According to HSE06, AlMoSiN (P63mc) (remark: doubtful: it includes the strain energy of another functional's geometry) has a formation energy of 0.03 eV/atom.
At the LDA level, YTi2Ga4 (I4/mmm) (remark: doubtful: the average over energy may be far from the value at the Fermi level itself, and can even change the other way) shows a density of states within about 0.2 eV of the Fermi level of 0.810 states/eV per atom.